Formula & Symmetry & Case & Method & Remark & Result \\
\hline
Cs$_{2}$SnCl$_{2}$I$_{2}$ & I4/mmm, tetragonal & -0.8% isotropic strain within the (100) plane & DFT-LDA & without LO-TO splitting & highest zone-center phonon frequency 137 cm⁻¹ \\
YScGeO$_{5}$ & C2/c, monoclinic & - & hybrid DFT (HSE06) & - & computed band gap 5.35 eV \\
SrSnSe$_{2}$ & R$\bar{3}$m, rhombohedral & - & DFT (PBEsol) & - & lowest optical phonon at the zone centre (negative if imaginary) 58.11 cm⁻¹ \\
Ba$_{2}$V$_{3}$O$_{9}$ & P2$_{1}$, monoclinic & ε_[001] = +1.5%, uniaxial & PET-OMat-S (machine-learned potential) & - & lowest optical phonon at the zone centre (negative if imaginary) 54.74 cm⁻¹ \\
CdAg$_{5}$ & P4/mmm, tetragonal & - & DFT (r2SCAN) & - & formation energy -0.02 eV per atom \\
ScAg$_{3}$As$_{2}$O$_{8}$ & C2/m, monoclinic & uniaxial strain ∥ [010]: +3%, transverse dimensions constant & DFT (PBEsol) & doubtful & mean electronic relative permittivity 4.737; long-wavelength refractive index (mean over directions) 2.176 \\
HfSn2S5Se & P3m1 & - & RPA@r2SCAN & doubtful: it includes the strain energy of another functional's geometry & formation energy -0.94 eV per atom \\
LaRu$_{2}$Si$_{2}$N & I4/mmm, tetragonal & ε_[110] = +3%, uniaxial & HSE12s & - & volume 15.9 Å³ per atom \\